Q: What does hybrid DFT (HSE06) give for interstitial Li (Liᵢ) in zincblende zinc telluride?
A: The shortest Li–Zn bond length, q = +1 is 2.75 Å.